Crystal & Space group & System & Method & Remark & Result \\
\hline
In2Te5 & I4/m & - & PBEsol & - & cell length a 7.960 Å; c 7.271 Å; D$_{calc}$ 6.254 g/cm3; mean NN distance 2.848 Å; smallest interatomic separation 2.821 Å \\
In$_{2}$NP & P3m1 & - & LDA & - & D(E) averaged from about 0.2 eV below to about 0.2 eV above E$_{F}$ 0.131 states/eV per atom \\
LaFeNi$_{4}$ & P-6m2 & cobalt replacing nickel (6-fold site), 4.17% Co & PBEsol & - & D(E) averaged from about 0.4 eV below to about 0.4 eV above E$_{F}$ 1.094 states/eV per atom; spin polarization around the Fermi energy -50.28 %; total spin magnetic moment of the cell 23.65 μB; largest single-site spin moment (m$_{max}$) 2.535 μB \\
Mn2Sb & P4/nmm & (100) surface, 7.7 Å film & PBEsol & not the ground state & surface energy σ 1.40 J/m2 \\